DFT results

We ran DFT-r2SCAN on W2NaSbO8 (P1, No. 1) and found that its shear modulus is 19 GPa and its Young's modulus is 48 GPa.
We ran DFT-r2SCAN on Heusler SnTiRu2 (Fm-3m, No. 225) and found that its shear modulus is 123 GPa and its Young's modulus is 312 GPa.
We ran r2SCAN+rVV10 on N2H8K10LiZn6RhF28 (P1, No. 1) and found that its shear modulus is 27 GPa and its Young's modulus is 69 GPa.
When SnIr (P-62m, No. 189) is calculated with DFT-r2SCAN, the shear modulus is 81 GPa and the Young's modulus is 210 GPa.
We ran DFT-r2SCAN on Pd4W5Se (P4/mmm, No. 123) and found that its shear modulus is 82 GPa and its Young's modulus is 220 GPa.
When TaHfCN (P4/mmm, No. 123) is calculated with DFT-r2SCAN, the shear modulus is 196 GPa and the Young's modulus is 484 GPa.
We ran DFT-r2SCAN on In2ZnNaKO5 (P3m1, No. 156) and found that its shear modulus is 56 GPa and its Young's modulus is 144 GPa.
When Co4SiO8 (F-43m) is calculated with r2SCAN+U, the shear modulus is 96 GPa and the Young's modulus is 246 GPa.
We ran DFT-r2SCAN on Tc7OsN4 (P63/mmc, No. 194) and found that its shear modulus is 189 GPa and its Young's modulus is 484 GPa.
We ran DFT-r2SCAN on CuMnSi2P4 (I-4, No. 82) and found that its shear modulus is 24 GPa and its Young's modulus is 66 GPa.
When Ni2Bi4O9 (P21/c, No. 14) is calculated with r2SCAN+U, the shear modulus is 57 GPa and the Young's modulus is 147 GPa.
When Zn2MgAs2 (P-3m1, No. 164) is calculated with DFT-r2SCAN, the shear modulus is 36 GPa and the Young's modulus is 92 GPa.
We ran DFT-r2SCAN on Pd3S4 (Fd-3m, No. 227) and found that its shear modulus is 28.8 GPa and its Young's modulus is 79.6 GPa.
When Re4MoSi3 (I4/mcm, No. 140) is calculated with DFT-PBEsol, the shear modulus is 107 GPa and the Young's modulus is 288 GPa.
When Ti9Sc8ZnN18 (P-31m, No. 162) is calculated with DFT-r2SCAN, the shear modulus is 182 GPa and the Young's modulus is 440 GPa.
When Re4MgSc5 (P4/mmm, No. 123) is calculated with DFT-PBEsol, the shear modulus is 30 GPa and the Young's modulus is 82 GPa.
We ran DFT-r2SCAN on CoSbSe (Pca21, No. 29) and found that its shear modulus is 85 GPa and its Young's modulus is 202 GPa.
When Au2AgK2 (Imm2, No. 44) is calculated with r2SCAN+rVV10, the shear modulus is 15 GPa and the Young's modulus is 41 GPa.
We ran r2SCAN+rVV10 on V3SbO10 (P1, No. 1) and found that its shear modulus is 78 GPa and its Young's modulus is 196 GPa.
We ran DFT-r2SCAN on RuTiMgS4 (Imma, No. 74) and found that its shear modulus is 26 GPa and its Young's modulus is 72 GPa.
We ran DFT-r2SCAN on Zr3Be4Se (P-6m2) and found that its shear modulus is 90 GPa and its Young's modulus is 215 GPa.
When SrLaTiMoO6 (Pc) is calculated with r2SCAN+U, the shear modulus is 83 GPa and the Young's modulus is 215 GPa.
We ran r2SCAN+rVV10 on Be2(BO3)(OH)·H2O (P1, No. 1) and found that its shear modulus is 51 GPa and its Young's modulus is 126 GPa.
When Sc2SiSe (Cmcm, No. 63) is calculated with DFT-r2SCAN, the shear modulus is 63 GPa and the Young's modulus is 154 GPa.